Calculated properties

Ag8Cu8Zn8Sn7OsSe32 (I-4) by HSEsol → energy of formation -0.44 eV per atom
HfCuGe (Pnma) by r2SCAN → energy of formation -0.53 eV per atom
ordered ZnSn0.125Si0.875Sb0.5As1.5 (P1) by r²SCANh → energy of formation -0.21 eV per atom
Cu3Au4 (I4/mmm) by r2SCAN → energy of formation -0.03 eV per atom